Calculated properties

Compound, Case, Theory, Remark, "q (E_VBM ≤ EF ≤ E_CBM, Si₀.₇₅Ge₀.₂₅) [e]"
Ge_i near the HfO₂/SiO₂/Si₀.₇₅Ge₀.₂₅(001) interface (Si₀.₇₅Ge₀.₂₅ strained to Si), "1.4 Å into the amorphous SiO2 from interface 4, the lower (001) face of Si0.75Ge0.25 against SiO2, bonded to 3 O at charge +2, bonded to 1 H + 1 O + 2 Si at charge 0", HISS, one site in one model; shallow levels aren't counted; the defect moves or rebonds away from this site, 0.00
interstitial O near the interface of SiO2 on Si0.75Ge0.25(001) strained to Si, "1.0 Å into the Si0.75Ge0.25 from interface 2, bonded to 2 Si at charge 0", HSE06, one site in one model; shallow levels aren't counted, 0.00